Computed values

We ran r²SCAN on Sn3CuNi2 [R-3c] and found that its cell volume per atom is 17.4 Å3/atom.

When O10Sr4Zr3 [I4/mmm, No. 139] (+2% uniaxial strain along [110]) is calculated with GGA-PBEsol, the cell volume per atom is 14.7 Å3/atom.

We ran DFT-LDA on luzonite AsCu3S4 (+2.4% biaxial strain in the (100) plane) and found that its DOS within ~0.2 eV of EF is 0.145 states/eV per atom.

When AgF6GaSn [P3, No. 143] is calculated with HSE, the theoretical smallest valence-to-conduction band gap at the same k-point is 5.307 eV.